First-principles data

Compound & Case & Method & Remark & Hf 4f7/2 binding energy (referenced to the vacuum level of the adsorbate-free surface, calibrated to one measured line) [eV] \\
\hline
hydroxylated (001) face of monoclinic-phase HfO2 bearing 7.6 bridging OH groups per square nanometer & surface Hf atom (bonded to 6 O, and to O of the adsorbate; 1.1 Å below the adsorbate-free surface's top heavy atom) beside reacted acetic acid (split into C2H3O2 (on Hf) and H (on O)), adsorption density 0.95 nm⁻² & HSE06 ΔSCF on r²SCAN+rVV10 geometries & its lab check passed, but had no case like this; its calibration, in a metal, may not carry over; other products may be lower; less sure for a transition metal in a compound & 21.79 \\